First-principles data

Calculations on tetragonal CaIrTi (P4/nmm) with DFT-r2SCAN yield a cohesive energy including spin-orbit coupling of 5.01 eV per atom.
Calculations on cubic CuGaRhTa (F-43m) with r2SCAN shifted to the HSE06 gap yield a linear absorption coefficient (direct transitions, 589 nm) of 85 per μm and a maximum theoretical PV efficiency for a 0.5-micrometer-thick absorber (direct absorption only) of 3.9 %.
With r2SCAN+rVV10, we obtain for monoclinic Cl4Cs (P21/c) a 46 component of the elastic stiffness tensor in Voigt notation of -2.6 GPa.
With DFT-r2SCAN, we obtain for monoclinic Na2O3Sn (C2/c) a Bader volume averaged over Na sites of 7.9 Å³, a Bader volume averaged over Sn sites of 10.3 Å³ and a Bader volume averaged over O sites of 15.3 Å³.
With DFT-r2SCAN, we obtain for tetragonal GdSn2Zn (P4/nmm) an incompressibility of 65 GPa.
With DFT-r2SCAN, we obtain for Y6MgAl5 (Cmmm) an absorption cross section per particle volume (C_abs/V) for a small sphere immersed in water, 400 to 700 nm of 13 μm²/μm³ and an absorption cross section per particle volume (C_abs/V) for a small sphere immersed in water, 700 to 1350 nm of 2.6 μm²/μm³.
Calculations on TlCuAlF6 (C2) with r2SCAN shifted to the HSE06 gap yield a direct absorption edge (α = 1 μm⁻¹) of 4.07 eV, a calculated absorption onset energy minus bandgap of 0.07 eV, a direct absorption edge (α = 10 μm⁻¹) of 6.98 eV, a linear absorption coefficient (direct transitions, 589 nm) of 0.00 per μm and a maximum theoretical PV efficiency for a 0.5-micrometer-thick absorber (direct absorption only) of 0.0 %.
With DFT-r2SCAN, we obtain for tetragonal BaNi2Si2 (P4/nmm) an electric field gradient V_zz at Ba of -7.55 ×10²¹ V/m², an asymmetry parameter of the electric field gradient at Ba of 0.00, a magnitude of C_Q(Ba) of 43.1 MHz and a highest ν_NQR(Ba) of 21.6 MHz.
With r2SCAN + spin-orbit coupling, we obtain for monoclinic BaCaO3Pt (C2/m) a VB spin splitting of 0.00 meV, a valence-band spin-splitting strength α_v of 0.00 eV Å, a conduction-band spin splitting of 0.00 meV and a SOC-induced spin-splitting parameter α (conduction band) of 0.00 eV Å.
Calculations on monoclinic Cl3NTm2 (C2/m) with r2SCAN+rVV10 yield an average volume per atom of 21.2 Å³/atom.
Calculations on the 151Eu Mössbauer spectrum of Na3Ca2EuBiSb2 (Amm2) with r2SCAN+rVV10 yield a chemical isomer shift of europium with respect to EuF3 of -11.7 mm/s, a nuclear quadrupole coupling constant of europium of 13.49 mm/s, an electric field gradient V_zz at Eu of 10.7 ×10²¹ V/m² and an asymmetry parameter of the electric field gradient at Eu of 0.06.
Calculations on monoclinic CrLiO7P2 (P21) with r2SCAN+U yield a distance between the nearest phosphorus and oxygen atoms of 1.51 Å, a distance between the nearest lithium and oxygen atoms of 1.94 Å and a distance between the nearest chromium and oxygen atoms of 1.95 Å.
Calculations on K3ScGe2O7 (P63/mmc) with DFT-HSE06 yield a calculated bandgap of 4.88 eV.
Calculations on SrTaO3 (Imma) with DFT-r2SCAN yield an electric field gradient V_zz at Sr of -0.71 ×10²¹ V/m², an asymmetry parameter of the electric field gradient at Sr of 0.45, a magnitude of C_Q(Sr) of 5.26 MHz, a highest ν_NQR(Sr) of 0.862 MHz, an electric field gradient V_zz at Ta of 0.40 ×10²¹ V/m² and an asymmetry parameter of the electric field gradient at Ta of 0.62.
With r2SCAN+rVV10, we obtain for rhombohedral Cs2CuRb3Sb2 (R-3m) a magnitude of C_Q(Cu) of 47.5 MHz, a highest ν_NQR(Cu) of 23.8 MHz, an electric field gradient V_zz at Sb of 1.59 ×10²¹ V/m², an asymmetry parameter of the electric field gradient at Sb of 0.00, a magnitude of C_Q(Sb) of 20.9 MHz and a highest ν_NQR(Sb) of 6.28 MHz.
With DFT-r2SCAN, we obtain for cubic Ba3Ga4Ru4 (I-43m) a PDOS(E_F) of barium 5d orbitals per eV per atom of Ba of 0.17, a PDOS(E_F) of ruthenium 4d orbitals per eV per atom of Ru of 0.53, a PDOS(E_F) of gallium 4s orbitals per eV per atom of Ga of 0.009 and a PDOS(E_F) of gallium 4p orbitals per eV per atom of Ga of 0.13.
Calculations on EuZrSi3O9 (P-6c2) with DFT-r2SCAN yield an average Eu Bader charge of 1.71 e, an average Zr Bader charge of 2.77 e, an average Si Bader charge of 3.33 e and an average O Bader charge of -1.61 e.
With DFT-r2SCAN, we obtain for monoclinic LiNa2PaS4 (P2/m) an average Na Bader charge of 0.86 e, an average Li Bader charge of 0.91 e, an average Pa Bader charge of 2.35 e and an average S Bader charge of -1.25 e.
Calculations on KBaVCl6 (P-31c) with r2SCAN+U+rVV10 yield a Cl 3p electron count per atom (filled states) of 5.6 and an occupied Cl 3p band center relative to the valence band maximum of -2.12 eV.
Calculations on Sr3Y3MgTe8 (R-3m) with r2SCAN+rVV10 yield an imaginary part of the interband dielectric function at 3 eV of 5.6 and an imaginary part of the interband dielectric function at 5 eV of 9.2.
With DFT-r2SCAN, we obtain for tetragonal GeHfRh5 (P4/mmm) an imaginary part of the interband dielectric function at 3 eV of 16 and an imaginary part of the interband dielectric function at 5 eV of 9.8.
With DFT-r2SCAN, we obtain for tetragonal InPt9Y2 (P4/mmm) a colour parameter L* of 81, a CIELAB a* (+ red, − green) of -1, a yellowness (b*) of -5 and a C* value in CIELAB color space of 5.
Calculations on tetragonal Ba5Bi2OTe (P4/mmm) with r2SCAN+rVV10 yield a formation energy per atom of -1.78 eV per atom.
Calculations on rhombohedral Cu2Ga2La2Y (R-3m) with DFT-r2SCAN yield a plasma frequency ω_p of 3.34 eV, an rms Fermi velocity ⟨v_F²⟩^(1/2) of 4.05 ×10⁵ m/s, a λ × ρ_0 of 19.1 ×10⁻¹⁶ Ω m², a minimum plasma frequency of 3.26 eV, a largest principal value of ω_p of 3.50 eV and an electrical resistivity times electron mean free path (ρ·λ) for transport along the best axis of 18.2 ×10⁻¹⁶ Ω m².
With r2SCAN+rVV10, we obtain for triclinic C12H24N2O6S2V (P1) a Bader volume averaged over N sites of 10.2 Å³, a Bader volume averaged over H sites of 5.6 Å³, a Bader volume averaged over V sites of 7.7 Å³, a Bader volume averaged over C sites of 7.8 Å³, a Bader volume averaged over O sites of 16.8 Å³ and a Bader volume averaged over S sites of 25.9 Å³.
With DFT-r2SCAN, we obtain for trigonal AgO6Pt2 (P-31m) a density of states at the Fermi energy of 0.59 per eV per atom.
Calculations on Cs2Mg(SeO3)2 (R-3m) with r2SCAN + spin-orbit coupling yield a VB spin splitting of 0.00 meV, a valence-band spin-splitting strength α_v of 0.00 eV Å, a conduction-band spin splitting of 0.00 meV and a SOC-induced spin-splitting parameter α (conduction band) of 0.00 eV Å.
Calculations on monoclinic C2Cr2Mn3 (C2/c) with DFT-r2SCAN (remark: metallic, and in good metals electrons carry most of the heat) yield a Pugh's ductility index (B/G) of 1.58, a P-wave velocity V_P of 6.29 km s⁻¹, a shear wave velocity of 3.69 km s⁻¹, an average sound speed v_avg of 4.09 km s⁻¹, a Debye temperature of 561 K and a minimum lattice thermal conductivity κ_min of 1.6 W m-1 K-1.
Calculations on rhombohedral Co17H3Sm2 (R-3m) with DFT-r2SCAN yield a Bader volume averaged over Sm sites of 16.4 Å³, a Bader volume averaged over Co sites of 11.8 Å³ and a Bader volume averaged over H sites of 3.9 Å³.
Calculations on monoclinic Hg2Sn2Sr (C2/m) with DFT-r2SCAN yield a resistivity × MFP, worst axis of 52.4 ×10⁻¹⁶ Ω m².
Calculations on tetragonal La2Pt4SnZn3 (P-4m2) with DFT-r2SCAN yield a resistivity × MFP, worst axis of 42.5 ×10⁻¹⁶ Ω m².
With DFT-r2SCAN, we obtain for cubic AlRhZnZr (F-43m) a wavelength at the reflectance minimum of 390 nm and a reflectance at the local minimum of the reflection spectrum of 43 %.